DFT results

With HSE06, we obtain for Ca2AlNbO6 in Fm-3m, No. 225 a calculated smallest direct gap of 4.612 eV, a shear modulus (Hill average) of 113.7 GPa, a Young's modulus (Hill average) of 285.0 GPa, an elastic constant C11 of 343.9 GPa, an elastic constant C12 of 117.0 GPa and an elastic constant C44 of 113.8 GPa.